Computed values

According to r2SCAN, TiNiCu2 (space group F-43m) has a mean atomic volume of 12 A^3/atom.
According to r2SCAN, tetragonal N5TaY4 (space group I4) has an optical reflectivity R at 450 nm of 13 %, an optical reflectivity R at 550 nm of 7 %, an optical reflectivity R at 633 nm of 38 % and an optical reflectivity R at 650 nm of 47 %.
According to r2SCAN, monoclinic AlAu3Y (space group P21/m) has a C44 of 39.6 GPa, a C55 of 19.5 GPa, a C66 of 53.6 GPa, a C15 of -8.8 GPa, a C25 of 8.0 GPa and a C35 of 16.7 GPa.
At the r2SCAN level, RbCu4P2 (space group R-3m) shows an absorption cross section per particle volume (C_abs/V) for a small sphere immersed in water, 400 to 700 nm of 13 μm²/μm³ and an absorption cross section per particle volume (C_abs/V) for a small sphere immersed in water, 700 to 1350 nm of 11 μm²/μm³.